First-principles data

ZrRhCuIn, slab model of the (110) surface, ≈9 Å thick, Cu → Co substitution at the outermost Cu sites | LDA | E$_{vac}$ − E$_F$ 3.99 eV
trigonal La$_6$Ag$_2$Zn (space group P$\bar{3}$m1, no. 164), (11$\bar{2}$0) surface plane, 10.9 Å thick | r2SCAN+rVV10 | E$_{vac}$ − E$_F$ 3.00 eV
rhombohedral Y$_4$Zn$_3$Sn (space group R$\bar{3}$m, no. 166), (10$\bar{1}$0) surface plane, 5.8 Å thick | HSEsol | E$_{vac}$ − E$_F$ 3.44 eV
Sc$_2$GaSn$_3$, slab model of the (001) surface, film thickness ~8 Å, plane indexed on the ordered lattice, Ge replacing the outermost Sn atoms | r²SCAN | E$_{vac}$ − E$_F$ 4.20 eV
rhombohedral CuCoS$_2$ (space group R$\bar{3}$m, no. 166), (11$\bar{2}$0) surface plane, 14.9 Å thick | PBEsol | E$_{vac}$ − E$_F$ 5.40 eV
orthorhombic MnPt$_5$ (space group Cmmm, no. 65), (100) surface plane, 7.7 Å thick | LDA | E$_{vac}$ − E$_F$ 5.51 eV
tetragonal CaCoNiSi$_2$ (space group I$\bar{4}$m2, no. 119), (100) surface plane, 3.9 Å thick | r2SCAN+rVV10 | E$_{vac}$ − E$_F$ 4.00 eV
CoPtCu2 (space group I4/mmm), (100) surface, 5.5 Å film | PBEsol | E$_{vac}$ − E$_F$ 4.92 eV
trigonal Ni$_3$Au$_2$CuSn$_6$ (space group P$\bar{3}$1m, no. 162), (10$\bar{1}$0) surface plane, 18.3 Å thick | PBEsol | E$_{vac}$ − E$_F$ 4.61 eV
hexagonal CaC$_{12}$ (space group P6/mmm, no. 191), freestanding sheet, 3-layer slab | r²SCAN | E$_{vac}$ − E$_F$ 3.50 eV
CaCo4Sn6, (001) film, about 9 Å thick (on the ordered crystal's own axes), with Pb for the outermost Sn | r²SCAN | E$_{vac}$ − E$_F$ 4.30 eV
tetragonal GdCu$_2$Ge$_2$ (space group I4/mmm, no. 139), (100) surface plane, 6.0 Å thick | HSE03 | E$_{vac}$ − E$_F$ 4.23 eV